Computed values

compound & space group & theory & G-modulus [GPa] & elastic modulus (E) [GPa] \\
\hline
LiCN & Pnma, #62 & DFT-r2SCAN & 4 & 11 \\
Li$_{4}$Ca$_{3}$P$_{4}$ & Immm, #71 & DFT-r2SCAN & 46 & 107 \\
La$_{2}$ZnO$_{2}$ & I4/mmm, #139 & DFT-r2SCAN & 22 & 58 \\
FeCo3Ni3 & R3 & DFT-r2SCAN & 95 & 248 \\